Interstitial H in UNiSb2 (space group P4/nmm) was studied in r2SCAN meta-GGA, where its binding energy of one added H atom equals -0.46 eV, its volume that one added H atom takes up equals 7.4 Å³ and its change of the cell's net moment with one H atom added equals 0.21 μB.